formula & case & method & remark & result \\
\hline
GaP & interstitial Ta atom (Ta_i) & DD-RSH-CAM & a lower state may be missing; spin-orbit coupling matters here, and is left out; less sure for a partly filled d or f shell; this method missed its lab check & (2+/+) level relative to the valence band maximum 1.07 eV; (2+/+) level's depth below the conduction band minimum 1.24 eV; (+/0) level relative to the valence band maximum 1.53 eV; (+/0) level's depth below the conduction band minimum 0.78 eV; (0/−) level relative to the valence band maximum 1.97 eV; (0/−) level's depth below the conduction band minimum 0.34 eV \\
reaction Ta((CH3)3CN)(N(CH3)2)3* → Ta((CH3)3CN)(N(CH3)2)2* + N(CH3)2* on Al-terminated Al3Ta(110) & - & harmonic transition-state theory on rev-vdW-DF2 & this method missed its lab check on barriers & log₁₀ of the forward rate constant kf (s⁻¹) at 200 °C 7.3; log₁₀ of the forward rate constant kf (s⁻¹) at 300 °C 8.5; log₁₀ of the forward rate constant kf (s⁻¹) at 400 °C 9.3; log10 kb (s⁻¹ per site, unit coverages) at 300 °C 0.9; log10 of the probability of reaction per surface impingement from the gas at 300 °C 0.0 \\
ionizing collision of an electron with a free CoS molecule yielding Co + S⁺ + 2e & - & r²SCAN-D4//ωB97X-D3(BJ) & not checked against measurements; the double hybrid and the other functionals disagree & thermodynamic threshold energy at 0 K 14.32 eV \\
bare Ru(0001) & reaction Hf(NMe2)4 → Hf(NMe2)3* + NMe2* (Hf(NMe2)4 = tetrakis(dimethylamido)hafnium) at a full inhibitor layer of thiophene (bound by thiophene → C4H4S*; 2.5 per nm²), 1.57 nm² cell & optB88-vdW//r²SCAN+rVV10 & not checked against measurements; from a constrained structure, not a true saddle & TS energy relative to separated reactants 1.54 eV; activation barrier from the adsorbed state 2.63 eV; ΔE‡ shift of the TS level by the inhibitor (inhibited − uninhibited, best site on each) 4.10 eV \\
zinc blende AlN co-doped with 4.17% Ca and 2.08% Ta on the cation sites & unstressed, disorder represented by a single Al45Ca2TaN48 quasirandom cell & r²SCAN+rVV10 & - & average volume per cation 21.46 Å3 \\
Se-site Si in free-standing 1T-PtSe2 single layer & - & r²SCAN+rVV10 & not checked against measurements & formation energy when neutral (from diamond-structure Si and solid Se) 1.02 eV \\
hydrogenated a-SiCN containing 39 atom % H (Si36N22C28H54 supercell) & reaction Si-N + NH3 → Si-NH2 + H-N of one molecule with one Si-N bond, minimum encountered when sampling such bonds & PBE0-D3(BJ) on r²SCAN+rVV10 geometries & barely checked against measurements; the glass is a bond-switching model; probably about 0.2 eV too low, to judge by coupled cluster on molecules & transition-state energy relative to the gas-phase molecule and pristine glass 0.70 eV \\
CH4 adsorbed on fluorinated bixbyite Y2O3(111) with 3.1 bridging F per nm² & adsorbed without dissociation, 0.52/nm² & RPBE-D3//r²SCAN+rVV10 & not checked against measurements & energy of adsorption, negative when adsorption is favorable -0.34 eV \\